{"formula": "tetragonal intermetallic MoIr₂", "sg": "I4₁/amd", "xc": "vdW-DF-cx", "mean density of states in a window of roughly ±0.4 eV centred on EF [states/eV per atom]": 0.744}
{"formula": "tetragonal Ru₂YGeP", "sg": "I4mm", "xc": "r2SCAN+rVV10", "mean density of states in a window of roughly ±0.4 eV centred on EF [states/eV per atom]": 0.352}
{"formula": "tetragonal intermetallic Ba₅Ga", "sg": "P4/mmm", "case": "substitutional Sr impurity at the Ba site (Sr_Ba) (site 2 of 3), substituted fraction x = 1/20", "xc": "r2SCAN", "mean density of states in a window of roughly ±0.4 eV centred on EF [states/eV per atom]": 1.335}
{"formula": "tetragonal SrLa₂AlO (strontium lanthanum aluminum oxide)", "sg": "P4/mmm", "xc": "MVS", "mean density of states in a window of roughly ±0.4 eV centred on EF [states/eV per atom]": 0.449}
{"formula": "TiCu8", "sg": "I4/mmm", "xc": "r2SCAN", "mean density of states in a window of roughly ±0.4 eV centred on EF [states/eV per atom]": 0.616}
{"formula": "trigonal SrPt₂Si (strontium platinum silicide)", "sg": "P3₂12", "case": "substitutional Ca impurity at the Sr site (Ca_Sr), substituted fraction x = 1/9", "xc": "PBEsol", "mean density of states in a window of roughly ±0.4 eV centred on EF [states/eV per atom]": 0.388}
{"formula": "rhombohedral SnGe₃Si₁₀", "sg": "R3m", "case": "substitutional Sb impurity at the Ge site (Sb_Ge) (site 2 of 3), substituted fraction x = 1/9", "xc": "optB88-vdW", "mean density of states in a window of roughly ±0.4 eV centred on EF [states/eV per atom]": 0.166}
{"formula": "hexagonal HfWN₂ (hafnium tungsten nitride)", "sg": "P6̄", "xc": "LAK", "mean density of states in a window of roughly ±0.4 eV centred on EF [states/eV per atom]": 0.145}
{"formula": "HfVS4", "sg": "P-3m1", "case": "Ti substituting for V, 1 in 6", "xc": "HSE06+D3(BJ)", "mean density of states in a window of roughly ±0.4 eV centred on EF [states/eV per atom]": 0.051, "near-EF spin polarization [%]": 57.61, "net spin magnetisation per cell [μB]": 5.003, "largest local magnetic moment (spin contribution) [μB]": 1.161}
{"formula": "monoclinic Al₆N₄PSb", "sg": "Cm", "case": "neutral Al monovacancy (V_Al) (site 2 of 6), 24-atom supercell", "xc": "r2SCAN+SOC", "mean density of states in a window of roughly ±0.4 eV centred on EF [states/eV per atom]": 0.198}
{"formula": "A15 AuTa₃", "sg": "Pm3̄n", "case": "substitutional Co impurity at the Au site (Co_Au), substituted fraction x = 1/8", "xc": "BEEF-vdW", "mean density of states in a window of roughly ±0.4 eV centred on EF [states/eV per atom]": 1.104}
{"formula": "Y6AsN2S2", "sg": "C2/m", "xc": "vdW-DF3-opt2", "mean density of states in a window of roughly ±0.4 eV centred on EF [states/eV per atom]": 0.386}
{"formula": "monoclinic intermetallic RuCo₂Ni₂Al₅", "sg": "Cm", "xc": "MS-PBEl", "mean density of states in a window of roughly ±0.4 eV centred on EF [states/eV per atom]": 0.267, "near-EF spin polarization [%]": 25.44, "largest local magnetic moment (spin contribution) [μB]": 1.099}
{"formula": "Ti2Rh", "sg": "I4/mmm", "case": "Hf substituting for Rh, 1 in 9", "xc": "r2SCAN", "mean density of states in a window of roughly ±0.4 eV centred on EF [states/eV per atom]": 0.843}
{"formula": "hexagonal intermetallic RhCo₄", "sg": "P6̄m2", "xc": "WC", "mean density of states in a window of roughly ±0.4 eV centred on EF [states/eV per atom]": 1.141, "near-EF spin polarization [%]": -29.61, "largest local magnetic moment (spin contribution) [μB]": 1.840}
{"formula": "Pt2Ag", "sg": "I4/mmm", "case": "Au substituting for Pt, 1 in 18", "xc": "HSE06", "mean density of states in a window of roughly ±0.4 eV centred on EF [states/eV per atom]": 0.688}
{"formula": "full-Heusler SnCo₂Mn", "xc": "r2SCAN", "mean density of states in a window of roughly ±0.4 eV centred on EF [states/eV per atom]": 0.550, "near-EF spin polarization [%]": -1.01, "largest local magnetic moment (spin contribution) [μB]": 3.465, "measured": "ordered moment 3.6 μB (L2_1, for Mn)"}
{"formula": "orthorhombic Sr₂Ir₄InGe₃ (strontium iridium indium germanide)", "sg": "C222", "case": "substitutional As impurity at the Ge site (As_Ge) (4-fold site), substituted fraction x = 1/9", "xc": "r2SCAN", "mean density of states in a window of roughly ±0.4 eV centred on EF [states/eV per atom]": 0.433}
{"formula": "tetragonal Rh₂La₃C₂N₃", "sg": "I4/mmm", "xc": "r2SCAN", "mean density of states in a window of roughly ±0.4 eV centred on EF [states/eV per atom]": 0.265}
{"formula": "monoclinic Al₃InN₃As", "sg": "Pm", "case": "substitutional Te impurity at the As site (Te_As), substituted fraction x = 1/4", "xc": "r2SCAN", "mean density of states in a window of roughly ±0.4 eV centred on EF [states/eV per atom]": 0.091}
{"formula": "orthorhombic La₂Au₄GaGe₃ (lanthanum gold gallium germanide)", "sg": "C222", "case": "substitutional Sn impurity at the Ge site (Sn_Ge) (4-fold site), substituted fraction x = 1/9", "xc": "PBEsol", "mean density of states in a window of roughly ±0.4 eV centred on EF [states/eV per atom]": 0.359}
{"formula": "rhombohedral intermetallic Ca₂Mg₃Ga", "sg": "R3̄m", "xc": "r2SCAN+SOC", "mean density of states in a window of roughly ±0.4 eV centred on EF [states/eV per atom]": 0.565}
{"formula": "Chevrel-phase Mo₆SrSe₈", "case": "substitutional Te impurity at the Se site (Te_Se) (3-fold site), substituted fraction x = 1/16", "xc": "LDA", "mean density of states in a window of roughly ±0.4 eV centred on EF [states/eV per atom]": 0.384}
{"formula": "rhombohedral Hf₄Zr₂C₅ (hafnium zirconium carbide)", "sg": "R3̄m", "xc": "HSE06", "mean density of states in a window of roughly ±0.4 eV centred on EF [states/eV per atom]": 0.310}